Crystal  Space group  Case  Method  Computed E$_g$ (direct) [eV]
Hf$_2$SrBaO$_6$  P4/mmm  [001], [110] shear strain component = +2.25%  HSE06@PBE  5.577
ZrSi$_3$O$_8$  P2/m  -  PW91  1.313
Bi2SSeTe  -  2D sheet  HSE  1.926
In$_4$ZnMgO$_8$  F-43m  -  HSE06@PBE  3.142